First-principles data

formula & space group & system & functional & remark & result & experiment \\
\hline
CaAgRhH6 (calcium silver rhodium hydride) & F-43m, No. 216 & - & M11-L & - & theoretical maximum gap around the Fermi energy 3.070 eV; theoretical E_gap (HOMO-LUMO) 3.070 eV & - \\
tellurium trioxide & C2/m, No. 12 & - & HSE06+D3 & - & theoretical smallest direct gap 4.423 eV; hole effective mass mh* harmonically averaged over directions 2.824 mₑ & - \\
KLiMgO2 (potassium lithium magnesium oxide) & C2/m, No. 12 & - & r2SCAN+D4 & - & volume 12.8 Å3/atom & - \\
ScBiS2 (scandium bismuth sulfide) & C2/c, No. 15 & (010) face, 5.5 Å film & DFT-r2SCAN & - & E_vac − E_VBM 4.66 eV & - \\
Cs3RbSc4S8 & R3m & - & SG4 & doubtful: it includes the strain energy of another functional's geometry & ΔEf -1.65 eV per atom & - \\
Cd3SbBr3 & Pm-3m & - & SevenNet-0 (machine-learned potential) & - & ΔEf -0.62 eV per atom & - \\
Ti8Si2CN3 & Cm & - & DFT-r2SCAN & - & ΔEf -1.32 eV per atom & - \\
Na2SnCl4 (sodium tin chloride) & Cmmm, No. 65 & - & DFT-PBEsol & - & arithmetic mean of the Voigt and Reuss shear moduli 8.63 GPa; aggregate Young's modulus Y (VRH) 21.75 GPa; VRH Poisson's ratio 0.260; speed of sound (longitudinal, polycrystalline) 3.114 km/s; polycrystalline shear wave velocity 1.774 km/s; elastic-constant Debye temperature TD 196.9 K & - \\
GaAl3N2P2 & P3m1 & (11-20) surface, 3.5 Å film & DFT-r2SCAN & - & surface energy σ 0.46 J m⁻² & - \\
Sc2CoSi2 (scandium cobalt silicide) & C2/m, No. 12 & - & DFT-r2SCAN & - & density of states within about 0.4 eV of the Fermi energy 0.644 states/eV per atom & - \\
ZnHfN2 (zinc hafnium nitride) & R-3m, No. 166 & - & DFT-PBEsol & - & ΔEf -1.02 eV per atom & - \\
intermetallic Sr8Ir4CoPt3 & R3m, No. 160 & - & DFT-PBEsol & - & density of states within about 0.4 eV of the Fermi energy 0.760 states/eV per atom; degree of spin polarisation around EF -16.63 %; largest local magnetic moment (spin contribution) 1.382 Bohr magnetons; mixing energy relative to Sr2IrPt and Sr2IrCo in the R3m structure -5.387 meV atom⁻¹ & - \\
hexagonal lanthanum(III) bromide & - & - & DD-r2SCANH & - & theoretical maximum gap around the Fermi energy 5.627 eV; theoretical E_gap (HOMO-LUMO) 5.627 eV & band gap 5.3 eV \\
MgCdZn2Si2O8 & Pm, No. 6 & - & DFT-r2SCAN & - & volume 9.5 Å3/atom & - \\
MnSbTe & P3m1 & sheet, 1 layer & rev-vdW-DF2+SOC & doubtful & work function φ 4.77 eV & - \\
In2Al3P3Sb2 & R3m & - & HISS & - & theoretical bandgap 0.56 eV & - \\
Ba3Sr2Ca & Cmmm & (100) surface, 16.6 Å film & SG4 & doubtful: it includes the strain energy of another functional's geometry & surface energy σ 0.38 J m⁻² & - \\
Cr4InGeC2 & P-6m2, No. 187 & Al_Ge center, 1 in 4 & DFT-r2SCAN & doubtful & density of states within about 0.4 eV of the Fermi energy 0.514 states/eV per atom; degree of spin polarisation around EF 16.16 %; largest local magnetic moment (spin contribution) 2.032 Bohr magnetons & - \\
ordered Na0.75Li0.25O & Amm2, No. 38 & - & DFT-HSE06 & - & theoretical bandgap 4.23 eV & - \\
La2Sc2Sb2P (100) surface & I4/mmm, No. 139 & 12.0 Å film & DFT-PBEsol & - & surface energy σ 0.83 J m⁻² & - \\
Zn8AgSe9 & R3m & far pair & DFT-r2SCAN & - & pair association energy (negative favors association) -0.127 eV & - \\
Ba3TaSn2O9 & P2/m & neutral O vacancy (site 1 of 4), 30-atom cell, from the pure elements & SevenNet-0 (machine-learned potential) & - & E_f 2.95 eV & - \\
NaCrSe2 (sodium chromium selenide) & R3m, No. 160 & As_Se center (site 2 of 2), 1 in 14 & DFT-PBEsol & - & substitution energy E_sub 1.66 eV & - \\
ZnInNO & Pmc21 & - & DFT-PBEsol & - & theoretical E_gap (HOMO-LUMO) 0.000 eV & - \\
NaRhSe2 (sodium rhodium selenide) & R-3m, No. 166 & - & DFT-PBEsol & - & ΔEf -0.69 eV per atom & - \\
Ca3ScNBi2 & Immm, No. 71 & - & DFT-r2SCAN & - & volume 25.2 Å3/atom & - \\
Ti2VO6 (titanium vanadium oxide) & P4_2/mnm, No. 136 & neutral v_O center (site 2 of 2), 36-atom cell & DFT-PBEsol & - & mean outward relaxation of the nearest neighbours around the defect 0.320 angstrom; largest host-atom relaxation distance 0.370 angstrom & - \\
HfTiNi2GaBi & Fdd2, No. 43 & - & DFT-HSE06 & - & volumetric mass density 9.938 g cm⁻³; mean nearest-neighbour distance 2.470 angstrom; cell parameter a 8.328 angstrom; lattice parameter b 8.452 angstrom; unit cell dimension c 11.82 angstrom; mean separation ⟨d⟩ between hafnium and its 10 closest neighbors 2.818 angstrom & - \\
niobium oxide arsenate (100) surface & P4/n, No. 85 & 13.2 Å film & DFT-HSE06 & - & mean nearest-neighbour distance 1.693 angstrom; film thickness (nucleus to nucleus) 13.05 angstrom; minimum interatomic distance 1.598 angstrom & - \\
GaGeO3 & P-31m, No. 162 & Si_Ga center, 1 in 6 & DFT-HSE06 & - & theoretical maximum gap around the Fermi energy 3.373 eV; theoretical E_gap (HOMO-LUMO) 0.000 eV & - \\
HfTi5N5 (hafnium titanium nitride) & C2/m, No. 12 & Nb_Hf center, 1 in 4 & DFT-r2SCAN & doubtful & substitution energy E_sub 1.31 eV & - \\
intermetallic ZrCoNiZn (110) surface & F-43m, No. 216 & 6.3 Å film & DFT-HSE06 & - & density of states within about 0.2 eV of the Fermi energy 0.480 states/eV per atom & - \\